First-principles data

PdNiGeSi (Pmn21), (010) surface, 17.1 Å film | DFT-PBE | surface energy 1.3 J m⁻²
NbVO5 (Pmn21), (100) surface, 5.6 Å film | LAK (remark: doubtful: it includes the strain energy of another functional's geometry) | surface energy 0.6 J m⁻²
(1 0 0) orthorhombic Hg3CdMgS5 surface (Imm2), film 6.2 angstroms in thickness | DFT-r2SCAN | surface energy 0.4 J m⁻²
(10-10) AlTi2C MAX phase surface (P63/mmc), film 5.3 angstroms in thickness | DFT-PBEsol (remark: doubtful: it includes the strain energy of another functional's geometry) | surface energy 2.8 J m⁻²
(0 0 1) cubic Al12Ta surface (Im-3), film 7.7 angstroms in thickness | DFT-r2SCAN (remark: doubtful: it includes the strain energy of another functional's geometry) | surface energy 1.1 J m⁻²
(1 1 1) vacancy-ordered double perovskite SnRb2Br6 surface, film 12.7 angstroms in thickness | DFT-PBE | surface energy 0.0 J m⁻²
(1 0 0) tetragonal NiFeB2 surface (I-4m2), film 7.4 angstroms in thickness | DFT-PBE | surface energy 2.8 J m⁻²
(0 0 1) monoclinic NbGaSi2 surface (P21), film 10.0 angstroms in thickness | DFT-PBE (remark: doubtful: it includes the strain energy of another functional's geometry) | surface energy 0.7 J m⁻²
(1 0 0) monoclinic SnZnO3 surface (C2/m), film 6.3 angstroms in thickness | PBE+D3 | surface energy 0.9 J m⁻²
(1 1 0) B1 BaTe surface, film 9.8 angstroms in thickness | DFT-PBE (remark: doubtful: it includes the strain energy of another functional's geometry) | surface energy 0.6 J m⁻²
(1 0 0) orthorhombic Si3CGe2 surface (Imm2), film 7.3 angstroms in thickness | DFT-PBE | surface energy 1.0 J m⁻²
(1 0 0) monoclinic Ni3Pt2Co surface (C2/m), film 6.4 angstroms in thickness | DFT-PBE | surface energy 1.4 J m⁻²
(0 1 0) orthorhombic NiGe surface (Pnma), film 7.0 angstroms in thickness | PBE+rVV10L (remark: doubtful: it includes the strain energy of another functional's geometry) | surface energy 1.7 J m⁻²
rock-salt TiN (Fm-3m), (110) surface, 5.9 Å film | WC (remark: doubtful: it includes the strain energy of another functional's geometry) | surface energy 3.2 J m⁻²
(10-10) wurtzite InAs surface (P63mc), film 18.7 angstroms in thickness | r²SCAN+SOC (remark: doubtful: it includes the strain energy of another functional's geometry) | surface energy 0.5 J m⁻² [experimental value: InAs (F-43m): surface energy 0.43 J/m² (single crystal, (110) face, indentation)]
(1 1 0) B2 HgLi surface, film 6.9 angstroms in thickness | DFT-r2SCAN | surface energy 0.6 J m⁻²